Simulation summary

formula; symmetry; case; functional; remark; result
V3B4; Immm; [001] axis strained uniaxially by +1.5%; r2SCAN+rVV10; -; density of states within about 0.2 eV of the Fermi energy 0.390 states/eV per atom
Sc6P4SeS; C2; on the lattice of Sc6As4SeS; DFT (PBEsol); -; density of states within about 0.4 eV of the Fermi energy 0.325 states/eV per atom
Cd5Hg2S7; R3m; -; DFT (PBEsol); -; volume per atom 25 Å^3/atom
Li2PdBr6; R-3; -; r2SCAN+D3(BJ); -; me* 1.48 mₑ
HfPdCo; I4mm; -; PET-OMat-S (machine-learned potential); -; bulk modulus 143 GPa
ScPtCo2; P4/mmm; -; HSE06 hybrid DFT; -; ΔEf -0.7 eV atom⁻¹
Hf4AlC3; P6_3/mmc; -; PET-OMAD-S (machine-learned potential); -; lowest optical phonon frequency at Γ (imaginary shown as negative) 33.50 cm-1
Ge4SeTe3; Pm; [100] axis strained uniaxially by -1.6%; GW (G0W0 from HSE06); -; theoretical direct band gap 0.493 eV
NaSbV4O12; P-1; biaxial ε∥ = +2%, (001) plane; r2SCAN meta-GGA; -; me* 3.14 mₑ
CaZnSSe; P6_3mc; -; DFT (PBEsol); -; me* 0.15 mₑ
Sc4AsS4; C2/m; -; rVV10; doubtful: it includes the strain energy of another functional's geometry; ΔEf -1.9 eV atom⁻¹
Y2Co4Si3P; P4mm; under uniaxial strain of +2% in the [110] direction, other dimensions fixed; r2SCAN meta-GGA; -; net magnetic moment μ 0.2 μB per atom
C12H12Br4CuN2; P-1; -; PBEsol+D3(BJ); doubtful: a missing or small moment may come from starting with too little spin, or none; density of states within about 0.4 eV of the Fermi energy 0.092 states/eV per atom
SnPtS4; C2/m; -; rev-vdW-DF2; -; volume per atom 21 Å^3/atom
Ag4Zn2Si2SeSTe6; P1; constrained to the Ag4Cd2Si2SeSTe6 lattice; HSE06 hybrid DFT; -; theoretical direct band gap 0.715 eV
La2Co2Ge; R-3m; -; r2SCAN+rVV10; -; ΔEf -0.2 eV atom⁻¹
Ta4IrAg3; Pmmm; -; DFT (PBEsol); -; lowest optical phonon frequency at Γ (imaginary shown as negative) 80.72 cm-1
SbNiF6; R-3; -; TM; -; "density of states within about 0.2 eV of the Fermi energy 0.273 states/eV per atom; spin polarisation near the Fermi level -73.79 %; max. atomic spin moment ms 1.600 μB"
Cd7BeS6Se2; P3m1; +2% biaxial (11-20) strain at constant perpendicular cell length; GLLB-SC; -; theoretical Eg 1.4 eV
Hf3Cr2C4N; R3m; -; MACE-MPA-0 (machine-learned potential); -; "elastic tensor component C44 156.5 GPa; ν (Hill average) 0.243; longitudinal wave speed cL in a polycrystal 6.409 km/s; aggregate shear-wave velocity VS 3.732 km/s; Debye temperature from elastic wave velocities 557.5 K"
NbWCu2Al4; C222; ordered, space group P-4m2; HSE06 hybrid DFT; doubtful: it includes the strain energy of another functional's geometry; configurational energy (C2 ordering taken as zero) 7.757 meV/atom
Cu9InSn2; P4/mmm; -; PET-OMat-S (machine-learned potential); -; "arithmetic mean of the Voigt and Reuss shear moduli 31.65 GPa; E_VRH 86.10 GPa; elastic tensor component C11 127.0 GPa; elastic tensor component C12 89.98 GPa; elastic tensor component C13 90.62 GPa; elastic tensor component C33 127.2 GPa"
Cd4TaNbO9; P3c1; -; HSE06 hybrid DFT; -; theoretical direct band gap 3.892 eV
Cu2Ga4S6IBr; P1; -; r2SCAN meta-GGA; doubtful; reciprocal of the direction-averaged inverse hole effective mass 1.182 mₑ